Computed values

Crystal	System	Functional	Remark	Solution energy (taking up bixbyite Sm2O3 and giving off monoclinic HfO2) [eV per Sm]	Change in vacuum-level offset upon doping (face nearer the dopants minus far face) [eV]
unsupported 6-cation-layer HfO$_{2}$ ($\bar{1}$11) slab cleaved from the monoclinic P21/c phase	clean surfaces, 2 Sm substituting for Hf and 1 O vacancy per 44 Å² cell, dopants in the subsurface (second) cation layer	r2SCAN+rVV10	not checked against measurements	0.527	0.03